Computed values

Compound, Symmetry, System, Theory, Calculated bandgap [eV]
FeGe₄Mn, "I422, #97", (100) in-plane biaxial strain of -1%, GGA-PBEsol, 0.0